Calculated properties

Q³ α-cristobalite SiO2(101) surface (4.9 SiOH nm⁻²), band of the Si-O stretch of O bonded to Hf and Si (mixed with the Hf-O stretch of O bonded to Hf and Si; one mode per cell) at the reacting site before the step Hf-O-H* + ZrCl4 → Hf-O-ZrCl3* + HCl (earlier: HfCl4 binds at O-H and loses Cl as HCl, then H2O replaces the grafted group's Cl with OH, releasing HCl (three times)), 1.6 nm² cell
functional: rev-vdW-DF2
remark: not checked against measurements
IR intensity per cell with the field normal to the surface: 420 km/mol

otherwise H-covered Si(110), band of the symmetric B-H stretch of BH2 bonded to Si (one mode per cell) at the reacting site after the step BH3(g) → BH2* + H* (at two bonded surface atoms (bare Si and bare Si)), 1.3 nm² cell
functional: DFT-PBEsol
remark: not checked against measurements; the product may have lower forms
IR intensity per cell with the field normal to the surface: 15 km/mol

H-terminated Ge(110) (apart from the reaction site), band of the Ge-H stretch of GeH bonded to three Ge (one mode per cell) at the reacting site before the step SiH3CH3(g) → SiH2CH3* + H* (at two bonded surface atoms (bare Ge and bare Ge)), 1.4 nm² cell
functional: r²SCAN+rVV10
remark: not checked against measurements; this method's intensities are noisy on Si and Ge, and weak ones by twofold or more
IR intensity per cell with the field normal to the surface: 12 km/mol

β-Si3N4(10-10) surface terminated with 4.5 NH2 and 4.5 NH per nm², band of the wag of NH2 bonded to Si (mixed with the motion of the slab's own bonds; Si-N stretch of NH2 bonded to Si; 6 modes per cell), 1.3 nm² cell
functional: rev-vdW-DF2
remark: not checked against measurements; less sure, as it couples to atoms that were held
IR intensity per cell with the field normal to the surface: 180 km/mol

hydroxylated monoclinic HfO2(-111) with terminal and bridging OH densities of 2.3 and 2.3 nm⁻² respectively, band of the torsion of CH3 bonded to N (mixed with the skeletal bend at Si bonded to two C, N and O; the higher in wavenumber of 2 such; one mode per cell) at the reacting site after the step O-H* + SiMe2(NMe2)2 → O-SiMe2(NMe2)* + HNMe2, 1.3 nm² cell
functional: DFT-PBEsol
remark: not checked against measurements; the product may have lower forms
IR intensity per cell with the field normal to the surface: 0.0 km/mol

(0001)-oriented α-Al2O3 with a hydroxylated surface (15.3 bridging OH sites/nm²), band of the bend of CH bonded to two C and Hf (mixed with the C-C stretch of CH bonded to two C and Hf; the highest in wavenumber of 8 such; one mode per cell) at the reacting site after the step O-H* + Hf(MeCp)2Me(OMe) → O-Hf(MeCp)2(OMe)* + CH4, 1.4 nm² cell
functional: r²SCAN+rVV10
remark: not checked against measurements; the product may have lower forms
IR intensity per cell with the field normal to the surface: 0.0 km/mol

AlN(10-10) passivated with one NH2 group on every outermost Al and one H atom on every outermost N, band of the bend of NH bonded to three Al (the 2nd highest in wavenumber of 3 such; one mode per cell) at the reacting site after the step N-H* + HfCl4 → N-HfCl3* + HCl, 0.9 nm² cell
functional: DFT-PBEsol
remark: not checked against measurements; the product may have lower forms
IR intensity per cell with the field normal to the surface: 5.4 km/mol